First-principles data

Task: estimate the hybrid DFT (HSE06) result for a sheet of Pt₃S₂Te₃Se (remark: doubtful: it includes the strain energy of another functional's geometry).
Answer: energy of mixing from Pt3S2Se4 and Pt3S2Te4 as such sheets 9.488 meV/atom